First-principles data

DFT-PBEsol gives a Bi dopant on a W site in tetragonal BaWO$_4$ (1 in 4) a calculated maximum gap around the Fermi energy of 2.142 eV and a calculated ε(lowest unoccupied) − ε(highest occupied) of 0.000 eV.